DFT results

rev-vdW-DF2 predicts that the reaction BH₃* → BH₂* + H* on Ru(0001) precovered with 1.3 hfac per nm² (1.59 nm² cell, hfac: hexafluoroacetylacetonate) (remark: this method missed its lab check on clean surfaces' barriers) has an Ea from the adsorbed reactant of 0.31 eV and an Ea,rev (from separately adsorbed products) of 0.21 eV.
RPBE//rev-vdW-DF2 gives the decomposition of surface-bound MoCl₄ to surface-bound MoCl₃ and Cl on Mo(321) already carrying 7.2 Cl adatoms per nm² (1.11 nm² cell) (remark: the layer rearranges into a higher form than its reference, and a lower one may exist; an adsorbed state may be short-lived; it may split as it lands; the saddle has no imaginary mode on a rigid slab; the saddle is mainly another motion than the bond's breaking; the reactant is unbound in this method, so this means little; the top lies below the separated reactants or products) an Ea from the adsorbed reactant of -0.01 eV.
r²SCAN+rVV10//rev-vdW-DF2 predicts that the reaction BH₃* → BH₂* + H* on Rh(211) precovered with 1.7 hfac per nm² (1.78 nm² cell, hfac: hexafluoroacetylacetonate) (remark: the same calculation in rev-vdW-DF2 missed its lab check on clean surfaces' barriers; the layer has a lower arrangement that the search missed; the search may have missed a lower arrangement of the layer; the slab's lower magnetic state isn't used) has an Ea from the adsorbed reactant of 0.27 eV and an Ea,rev (from separately adsorbed products) of 0.68 eV.
RPBE//rev-vdW-DF2 gives the reaction H2* → 2 H* on Al-terminated RuAl(100) precovered with 20.5 H per nm² (1.07 nm² cell) an Ea from the adsorbed reactant of 1.31 eV, an Ea,rev (from separately adsorbed products) of 1.09 eV, an Ea,app (from the gas-phase reactant) of 1.16 eV and a transition-state energy relative to that on the clean surface, both referenced to the gas phase of 0.18 eV.
rev-vdW-DF2 predicts that *CHCHCHCHCH → *CHCHCHCH + *CH on the Al-terminated (10-11) facet of Ni₂Al₃ (remark: this method missed its lab check) has an Ea from the adsorbed reactant of 0.90 eV.
RPBE//rev-vdW-DF2 gives the reaction MoCl2* → MoCl* + Cl* on Si-terminated Mo5Si3(110) (remark: the barrier may be too low, as DFT didn't follow the whole path) an Ea from the adsorbed reactant of 0.89 eV.
rev-vdW-DF2 gives NiCl₂* dissociation to NiCl* and Cl* on the Ni/Si-terminated NiSi(111) surface with 2.6 preadsorbed Si atoms per nm² (1.16 nm² cell) (remark: this method missed its lab check on clean surfaces' barriers; it may split as it lands) an Ea from the adsorbed reactant of 0.23 eV.
RPBE//rev-vdW-DF2 gives the reaction AlH(Cp)* → AlH* + (Cp)* on Al-terminated D023-ZrAl3(110) an Ea from the adsorbed reactant of 0.49 eV.